Simulation summary

compound  system  functional  remark  total electron impact ionisation cross-section at 8 eV [Å²]  total electron impact ionisation cross-section at 10 eV [Å²]  total electron impact ionisation cross-section at 12 eV [Å²]  total electron impact ionisation cross-section at 15 eV [Å²]  total electron impact ionisation cross-section at 20 eV [Å²]  total electron impact ionisation cross-section at 30 eV [Å²]
gaseous BMe(OEt)  name: ethoxo(methyl)boron  binary-encounter-Bethe (BEB) theory on G0W0 levels//ωB97X-D3(BJ)  not checked against measurements  0.0681  0.346  0.601  1.60  4.35  8.48
gaseous W(OMe)3  name: trimethoxotungsten  binary-encounter-Bethe (BEB) theory on G0W0 levels//ωB97X-D3(BJ)  not checked against measurements  0.964  1.96  3.09  5.30  9.61  15.7